Calculated properties

Ca₂PbTiO₆ (space group P2₁/c) by QSGW with the vertex -> vertex-corrected QSGW band gap 4.41 eV, smallest direct gap in vertex-corrected quasiparticle self-consistent GW 4.68 eV